With r²SCAN+D3(BJ), we obtain for triclinic C20H14N4 in P-1 (remark: doubtful) a mean electron effective mass of 2.62 m_e.
With DFT-r2SCAN, we obtain for monoclinic Na2ScPSe2S2 in P2/m a mean electron effective mass of 0.28 m_e.
Calculations on Pb6CdSTe6 in R3m with DFT-PBEsol yield a mean electron effective mass of 0.15 m_e.
With DFT-HSE06, we obtain for Cs2Pt4SeS5 in Cm a mean electron effective mass of 0.49 m_e.
With rVV10, we obtain for triclinic C16H30Si2 in P-1 (at 0.5 GPa) (remark: doubtful: two programs disagree under rVV10) a mean electron effective mass of 5.44 m_e.
Calculations on monoclinic CCl3F3Si in C2/m with DFT (LDA) yield a mean electron effective mass of 2.38 m_e.
With rVV10, we obtain for monoclinic ZrPtS4 in C2/m a mean electron effective mass of 0.80 m_e.
Calculations on rhombohedral CS2 in R-3c (at 1 GPa) with DFT (LDA) yield a mean electron effective mass of 1.45 m_e.
Calculations on Kr in Im-3m with TASK yield a mean electron effective mass of 0.54 m_e. When Kr (solid, Fm-3m) is measured, the electron mass is 0.5 m_e (from Wannier series of methyl iodide impurity, impurity absorption spectra).
With r²SCAN+D3(BJ), we obtain for C6H6N4O2 in P-1 (-1.5% biaxial strain in the (001) plane) (remark: doubtful) a mean electron effective mass of 2.41 m_e.
With DFT-PBEsol, we obtain for monoclinic Ba2SiSe2S2 in P2_1/m a mean electron effective mass of 0.50 m_e.
With LAK, we obtain for 3R-MoSe2 in R3m (+1% uniaxial strain along [0001]) a mean electron effective mass of 0.59 m_e. Experimentally, MoSe2 (P63/mmc) has an electron mass of 0.8 m_e (monolayer).
With mTASK, we obtain for orthorhombic FeSi2 (-3% biaxial strain in the (010) plane, other dimensions held) a mean electron effective mass of 3.87 m_e.
With rev-vdW-DF2, we obtain for monoclinic Sb2O3 in P2_1/m a mean electron effective mass of 1.23 m_e.
With vdW-DF-C09, we obtain for tetragonal ZnTiO3 in I4/mcm a mean electron effective mass of 0.30 m_e.
With DFT-r2SCAN, we obtain for rhombohedral CdAl2SiO6 in R3 a mean electron effective mass of 0.39 m_e.